Crystal, System, Theory, Remark, "Bulk-to-free-surface segregation energy of an interstitial solute in Al, solute left as cleaved (negative ⇒ segregation favoured) [eV]"
H at the Σ11 (113)[11̄0] symmetric tilt grain boundary of fcc Al, solute coverage of one atom per 0.93 nm², r2SCAN, not checked against measurements, -0.70